Calculated properties

an isolated pair of neutral Be and Mo atoms, lowest electronic state found, relative to the separate atoms
functional: scalar-relativistic ωB97M-V
remark: not checked against measurements
interatomic potential energy U(r) at r = 0.1 Å: 11418.0 eV
interatomic potential energy U(r) at r = 0.125 Å: 7864.6 eV
interatomic potential energy U(r) at r = 0.15 Å: 5683.7 eV
interatomic potential energy U(r) at r = 0.2 Å: 3319.5 eV
interatomic potential energy U(r) at r = 0.25 Å: 2157.6 eV
interatomic potential energy U(r) at r = 0.3 Å: 1472.0 eV

β-Ga2O3 (C2/m), Hf on Ga's site, on the 4i site with 6 O neighbours at a mean 2.00 Å
functional: DD-RSH-CAM
r_min(Hf–O), charge state q = +1: 2.02 Å
distance of the Hf atom from the lattice site, charge +1: 0.06 Å

surface reaction CH3N(CH3)CHCHN(CH3)CH3* → CH3N(CH2)CHCHN(CH3)CH3* + H* on the Ni-terminated δ-Ni2Si(100) surface (axes b < a < c)
functional: RPBE//rev-vdW-DF2
activation energy from the adsorbed reactant: 0.80 eV
apparent activation energy relative to the gas-phase reactant: 0.11 eV

the gas-phase reaction GeF(OH)3 → GeF(OH)2 + OH
functional: a collision-limit estimate on ωB97M-V//PBE0-D3(BJ)
remark: not checked against measurements
common logarithm of an upper bound on the high-pressure-limit rate constant in s⁻¹ at 200 °C: -29.5
common logarithm of an upper bound on the high-pressure-limit rate constant in s⁻¹ at 300 °C: -21.3
common logarithm of an upper bound on the high-pressure-limit rate constant in s⁻¹ at 400 °C: -15.5

cation-deficient wurtzite AlN with 2.08% of cation sites vacant to compensate Zr on 6.25% of cation sites, (0001) film, -3% biaxial strain, one Al44Zr3N48 SQS, single-domain
functional: DFT-r2SCAN
remark: not checked against measurements
e33: 1.80 C/m²
e31: -0.88 C/m²
e15: -0.51 C/m²
piezoelectric stress constant e31,f of a clamped thin film: -1.48 C/m²

Mo(HCl)(NH2) adsorbed on Mo/N-terminated β-Mo2N(001)
functional: RPBE//rev-vdW-DF2
remark: the same calculation in rev-vdW-DF2 missed its lab check; some starts fell apart, so it may be short-lived
formation energy relative to Mo(s), HCl(g), NH3(g) and H2(g): 1.00 eV

reaction CHCHCHCHC(CH)O* + O* → CHCHCHCHC(C)O* + OH* on the Ir(211) surface
functional: harmonic transition-state theory on RPBE//rev-vdW-DF2
log10 k_fwd (s⁻¹ per site, unit coverages) at 200 °C: -2.4
log10 k_fwd (s⁻¹ per site, unit coverages) at 300 °C: 0.4
log10 k_fwd (s⁻¹ per site, unit coverages) at 400 °C: 2.3
log10 of the reverse rate constant in s⁻¹ at 300 °C, per site at unit coverages: -1.3

tetragonal ScCo2Si2 (I4/mmm), single-crystalline, (101) top surface, in-plane current with I ⟂ [010], specularity parameter p = 0 at all surfaces
functional: r2SCAN + a Boltzmann size-effect model
remark: not checked against measurements; its bulk resistivity comes from a calculation that missed its lab check
resistivity of a 5 nm wide square wire at 295 K: 29.5 μΩ cm
resistivity of a 10 nm wide square wire at 295 K: 19.7 μΩ cm
resistivity of a 20 nm wide square wire at 295 K: 14.8 μΩ cm

the gas-phase reaction Ni(CO)3(NMe3) → Ni(CO)2(NMe3) + CO
functional: a collision-limit estimate on ωB97M-V//PBE0-D3(BJ)
remark: not checked against measurements
common logarithm of an upper bound on the high-pressure-limit rate constant in s⁻¹ at 200 °C: 8.3
common logarithm of an upper bound on the high-pressure-limit rate constant in s⁻¹ at 300 °C: 10.1
common logarithm of an upper bound on the high-pressure-limit rate constant in s⁻¹ at 400 °C: 11.4

amorphous In-Ga-Zn oxide (In:Ga:Zn = 1:1:2), In atom (bonded to 5 O and 1 H; to 5 O without the defect; 1.90 Å from the defect) at interstitial H (charge -1; as H on metal; nearest metals Zn at 1.7 Å, In at 1.9 Å, Zn at 2.3 Å, Zn at 2.9 Å and Ga at 3.1 Å)
functional: HSE06 on r2SCAN geometries
remark: such values missed their lab check, which had only other elements; a learned potential made the glass; usually not the lowest form at this charge; includes a lasting rearrangement of the glass
¹¹⁵In quadrupolar coupling constant C_Q: -178 MHz

gas-phase dissociative electron attachment e⁻ + B(OMe) → B + OCH3⁻
functional: r2SCAN-D4//ωB97X-D3(BJ)
remark: not checked against measurements
thermodynamic threshold energy at 0 K: 4.66 eV

H-phase Ti2AlN, r²SCAN geometry
functional: LAK + Boltzmann transport with a constant relaxation time
remark: the same calculation in r2SCAN missed its lab check on Hall coefficients for a constant mean free path
ordinary Hall coefficient R0 at 295 K in a weak field parallel to a (negative for electron-like carriers): -1.91 ×10⁻¹⁰ m³/C
ordinary Hall coefficient R0 in the low-field limit (T = 295 K, H ∥ c, negative for electrons): -2.14 ×10⁻¹⁰ m³/C
orientation-averaged normal Hall coefficient at 295 K (low field, negative for n-type conduction): -1.99 ×10⁻¹⁰ m³/C